We ran HSE06+D3(BJ) on 4H-NbSe$_2$ and found that its N(E) within ~0.4 eV of E$_F$ is 0.609 states/eV per atom.
When PuRuB$_4$ in Cmmm, orthorhombic is calculated with LDA (remark: not the ground state), the N(E) within ~0.4 eV of E$_F$ is 0.921 states/eV per atom, the spin polarization near E$_F$ is 69.35 % and the maximum local spin moment is 4.074 μB.
When Cr replacing Mg in AlB2-type MgB$_2$ (1 in 8) is calculated with r2SCAN, the N(E) within ~0.4 eV of E$_F$ is 0.201 states/eV per atom, the spin polarization near E$_F$ is -1.49 %, the total spin magnetic moment of the cell is 2.816 μB and the maximum local spin moment is 2.577 μB.
We ran r2SCAN on Sc$_5$Pd$_4$Zn in P4/mmm, tetragonal and found that its N(E) within ~0.4 eV of E$_F$ is 0.675 states/eV per atom.
We ran r2SCAN+SOC on Zr$_2$N$_2$Te in P$\bar{3}$m1, trigonal and found that its N(E) within ~0.4 eV of E$_F$ is 0.106 states/eV per atom.
We ran vdW-DF-C09 on PtCoNi2Si2 in P4mm and found that its N(E) within ~0.4 eV of E$_F$ is 0.671 states/eV per atom.
We ran PBEsol on Ge$_4$C in R$\bar{3}$m, rhombohedral and found that its N(E) within ~0.4 eV of E$_F$ is 0.145 states/eV per atom.
We ran rVV10 on a neutral Te vacancy (site 3 of 3) in Hf2Zr2S5Te3 in P1 (24-atom cell) (remark: doubtful: it relaxed to a cell whose proportions differ from the given one's by over 8%) and found that its N(E) within ~0.4 eV of E$_F$ is 0.344 states/eV per atom.
We ran HSE06 on a neutral Hf vacancy (site 1 of 2) in HfAs in R3m (28-atom cell) and found that its N(E) within ~0.4 eV of E$_F$ is 0.327 states/eV per atom.
We ran HISS on a neutral Mo vacancy (next to 3 C and 3 N) in NbMo$_3$C$_2$N$_2$ in P$\bar{6}$m2, hexagonal (32-atom cell) and found that its N(E) within ~0.4 eV of E$_F$ is 0.214 states/eV per atom.
We ran TM on HfZrSe$_3$Te in P$\bar{3}$m1, trigonal and found that its N(E) within ~0.4 eV of E$_F$ is 0.228 states/eV per atom.
When CuSn$_2$S$_4$ in Fd$\bar{3}$m, cubic is calculated with vdW-DF2, the N(E) within ~0.4 eV of E$_F$ is 0.404 states/eV per atom.
When N replacing S in HfSTe in P2$_1$/m, monoclinic (1 in 8) is calculated with rVV10, the N(E) within ~0.4 eV of E$_F$ is 0.206 states/eV per atom.
When a neutral O interstitial in Ca2PdCuP2 in P-6m2 (24-atom cell) is calculated with OFR2, the N(E) within ~0.4 eV of E$_F$ is 0.222 states/eV per atom.
When Cu$_4$CdSn$_3$Bi$_4$ in P$\bar{4}$3m, cubic is calculated with MS-PBEl, the N(E) within ~0.4 eV of E$_F$ is 0.382 states/eV per atom.
We ran TM on Lu replacing Pd (site 1 of 2) in TiAl3-type TaPd$_3$ (1 in 27) and found that its N(E) within ~0.4 eV of E$_F$ is 0.458 states/eV per atom.